Computed values

HSE06 gives SrAu2Si2 (space group I4/mmm) (on the lattice of SrCu2Si2) a calculated band-gap energy of 0.00 eV. optB88-vdW predicts that NbAu (space group P4/nmm) has a calculated band-gap energy of 0.00 eV.